- V_N–O complex near the SiO2/GaN(1-100) interface, within GaN, 0.5 Å from interface no. 1: DFT (r2SCAN) (remark: one site in one model; includes a wider rearrangement of the stack; not checked against measurements) energy required to remove the O atom to a free neutral atom at fixed defect charge +1 7.62 eV, energy cost of removing the bound O as a free atom with EF at mid-gap of GaN 7.62 eV